Simulation summary

1. monoclinic Ba<sub>2</sub>(C<sub>2</sub>HO<sub>4</sub>)<sub>2</sub>(C<sub>2</sub>O<sub>4</sub>)·2H<sub>2</sub>O (P2<sub>1</sub>/c): r²SCAN+rVV10 mean Bader basin volume (Ba) 24.1 Å³, mean Bader basin volume (H) 1.6 Å³, mean Bader basin volume (C) 5.3 Å³, mean Bader basin volume (O) 16.8 Å³